Simulation summary

* TaWO4 in Cmmm, Cl substituting for O (next to 1 Ta and 2 W), 6.25% Cl: DFT-PBEsol (remark: doubtful: the cells may differ in a second way, such as a distortion that only some of them made, so their differences needn't come from the stated change) lattice constant a 6.888 Å, lattice constant b 7.190 Å, lattice constant c 2.875 Å, change in volume per atom 4.518 %
* CsPbBr3 in I4/mcm: DFT-PBE lattice constant a 8.322 Å, lattice constant c 12.15 Å, density 4.577 g/cm³, mean distance to the nearest neighbour 3.178 Å, shortest distance between two atoms 3.030 Å [expt.: CsPbBr3 (orthorhombic, Pnma): density = 4.87 g/cm³ (300 K)]
* ZrTa5C6 in P-3m1: DFT-PBE lattice constant a 3.191 Å, lattice constant c 15.64 Å
* CsCl-type RuSi in Pm-3m: DFT-PBE lattice constant a 2.935 Å, density 8.480 g/cm³, mean distance to the nearest neighbour 2.542 Å, shortest distance between two atoms 2.542 Å [expt.: a = 2.9 Å (α, CsCl type), density = 8.5 g/cm³ (β, B2)]
* Si$_5$C$_3$Ge$_2$ in #160, B incorporated on the C sublattice (site 3 of 3), 16.7% B doping: DFT-PBEsol lattice constant a 3.279 Å, lattice constant c 44.57 Å, mean distance from the doped site to its 4 nearest neighbours 1.946 Å, change in volume per atom 2.812 %
* barium lead zirconium oxide BaPbZr$_2$O$_6$ in #25, F incorporated on the O sublattice (2-fold site), 16.7% F doping: DFT-PBE lattice constant a 4.169 Å, lattice constant b 8.595 Å, lattice constant c 4.285 Å, mean distance from the doped site to its 2 nearest neighbours 2.264 Å, change in volume per atom 1.765 %
* InGaAlSb3 in P3m1, Pb substituting for In, under +1% of biaxial strain in the (0001) plane (on the ordered crystal's own axes), 1 in 4: DFT-PBE lattice constant a 4.548 Å, lattice constant c 11.06 Å, mean distance from the doped site to its 4 nearest neighbours 2.956 Å, change in volume per atom 0.867 %
* RhCoNiAl$_3$ intermetallic in #71: DFT-PBEsol lattice constant a 4.104 Å, lattice constant b 5.801 Å, lattice constant c 12.32 Å, density 6.825 g/cm³, mean distance to the nearest neighbour 2.480 Å, mean distance from Ni to its 14 nearest neighbours 2.682 Å
* Te in #5: r2SCAN+D3(BJ) lattice constant a 7.733 Å, lattice constant b 4.468 Å, lattice constant c 5.937 Å, density 6.198 g/cm³, mean distance to the nearest neighbour 2.851 Å, mean distance from Te to its 2 nearest neighbours 2.851 Å [expt.: Te (hexagonal-rhombohedral, P3121): density = 6.25 g/cm³]
* copper sulfide CuS in #131, Al incorporated on the Cu sublattice, site fraction 1/16: DFT-PBEsol lattice constant a 3.429 Å, lattice constant c 5.993 Å, mean distance from the doped site to its 4 nearest neighbours 2.318 Å, change in volume per atom 0.857 %
* molybdenum sulfide MoS$_2$, As incorporated on the S sublattice in a sheet, site fraction 1/24: DFT (r2SCAN) lattice constant a 3.195 Å, height between the outermost atoms 3.307 Å, mean distance from the doped site to its 3 nearest neighbours 2.555 Å, change in area per atom 0.718 %
* indium gallium zinc oxide InGaZnO$_4$ in #160, Ge incorporated on the Ga sublattice, site fraction 1/4: DFT (LDA) lattice constant a 3.297 Å, lattice constant c 25.50 Å, mean distance from the doped site to its 5 nearest neighbours 1.864 Å, change in volume per atom 1.203 %
* BaCO$_3$ in #12: DFT-PBEsol lattice constant a 7.359 Å, lattice constant b 5.259 Å, lattice constant c 8.739 Å, density 4.236 g/cm³, mean distance to the nearest neighbour 1.568 Å, β of the conventional cell 113.8 ° [expt.: BaCO3 (witherite, Pnma): density = 4.29 g/cm³ (specific gravity)]
* InB$_2$N$_3$ in #36, Si incorporated on the B sublattice (site 2 of 2), site fraction 1/16: DFT-PBEsol lattice constant a 2.792 Å, lattice constant b 16.43 Å, lattice constant c 4.424 Å, mean distance from the doped site to its 4 nearest neighbours 1.755 Å, change in volume per atom 2.174 %
* rutile-type IrO$_2$, F incorporated on the O sublattice, site fraction 1/16: DFT-PBE lattice constant a 4.561 Å, lattice constant c 3.199 Å, mean distance from the doped site to its 3 nearest neighbours 2.104 Å, change in volume per atom 1.180 %
* CuAuSn intermetallic, film, in (001) orientation,, ~13 Å thick: DFT-PBE lattice constant a 4.167 Å, mean distance to the nearest neighbour 2.756 Å, height between the outermost atoms 10.61 Å